First-principles data

TaNb7N8 in Pmm2, +4.5% uniaxial strain along [010] by r2SCAN meta-GGA => longest center-to-vertex distance in the Ta coordination polyhedron 2.231 Å, mean transverse normal strain -0.765 %
tetragonal Al3NiRhIr in No. 99 by LDA (VWN) => electronic density of states near the Fermi level (within about 0.2 eV) 0.423 states/eV per atom
WMoS4 in P-6m2 by optB88-vdW => incompressibility 62 GPa
monoclinic Al8As5Sb3 in No. 8 by DFT (PBE) => ΔHf -0.34 eV per atom